Computed values

| compound | case | functional | remark | energetically favoured defect charge q throughout the energy gap of 4H-SiC [e] |
|---|---|---|---|---|
| carbon dangling bond (three silicon neighbors) with added bromine near the interface between SiO2 and the polar faces of 4H-SiC | d = 1.0 Å into 4H-SiC, interface 2: SiO2/C-face 4H-SiC(000-1) | r2SCAN | one site in one model; shallow levels aren't counted; a lower structure may be missing | 0.00 |